We ran DFT (LDA) on Cu8Al3 in C2/m and found that its DOS within ~0.4 eV of E_F is 0.270 states/eV per atom. We ran DFT-PBEsol on a neutral Ge vacancy (site 3 of 4) in Sn7Ge4Si in P3m1, no. 156 (36 atoms per supercell) and found that its DOS within ~0.4 eV of E_F is 0.262 states/eV per atom. When a (010)-oriented film of MgOsO4 (thickness ≈ 13 Å, indexed as {110} in the underlying tetragonal cell, S substituted for the outermost O) is calculated with DFT-PBEsol, the magnetization M is 0.10 Bohr magnetons per atom. When the TiAgIn(100) surface in C2/m, no. 12 (thickness t = 7.1 Å) is calculated with HSE12 (remark: doubtful: it includes the strain energy of another functional's geometry), the γ_surf is 1.23 J m-2. We ran hybrid DFT (HSE06) on the Mg2ZrO4(010) surface in C2/m, no. 12 (thickness t = 6.6 Å) and found that its CBM depth below vacuum is 1.67 eV. We ran vdW-DF2 on Co3GaAl2In in C2/m, no. 12 and found that its magnetization M is 0.12 Bohr magnetons per atom. We ran LDA+U on Zn2VO4 in Imma, no. 74 and found that its maximum site-projected spin moment is 1.021 μB. When Ca5Pt2 in C2/c, no. 15 is calculated with vdW-DF3-opt1 (remark: doubtful: it includes the strain energy of another functional's geometry), the E_form is -0.73 eV atom⁻¹.